{"compound": "beta-Ga2O3", "space_group": "C2/m", "system": "Li on Ga's site next to Ti on Ga's site, charge +2, spin 3/2, on the Ga site with 4 O at a mean 1.84 Å and the Ga site with 6 O at a mean 2.00 Å, about Cs symmetry, nucleus: Ga with 4 O at 1.82 to 1.89 Å, 3.54 Å from the atom with the most spin, mean of 2 alike", "method": "HSE", "remark": "the ground state is unsure; the isotropic part lacks core polarization", "smallest-magnitude principal value of the ⁶⁹Ga hyperfine tensor [MHz]": -25.1, "⁶⁹Ga A-tensor eigenvalue of intermediate magnitude [MHz]": -26.1, "principal value of A(⁶⁹Ga) with the greatest magnitude [MHz]": -26.5}
{"compound": "wurtzite gallium nitride", "space_group": "P6_3mc", "system": "pair made of Ca incorporated on the Ga sublattice and Sn incorporated on the Ga sublattice, charge +1, spin 1/2, about C1 symmetry, nucleus: Ga with 4 N at 1.92 to 1.95 Å, 1.95 Å from the atom with the most spin", "method": "HSE", "remark": "the isotropic part lacks core polarization", "smallest-magnitude principal value of the ⁶⁹Ga hyperfine tensor [MHz]": -95.3, "⁶⁹Ga A-tensor eigenvalue of intermediate magnitude [MHz]": -98.2, "principal value of A(⁶⁹Ga) with the greatest magnitude [MHz]": -100}